BaPbLa₂Ni₂Ru₂O₁₂ (R3̄, No. 148) | r2SCAN meta-GGA (remark: the magnetic order is undecided) | largest atomic moment: 1.66 μB | magnetisation: 0.14 T | lead of parallel spins over the best other order: -8 meV per magnetic atom
CaYNTe (R3m, No. 160) | r2SCAN+rVV10 | energy of formation: -1.58 eV per atom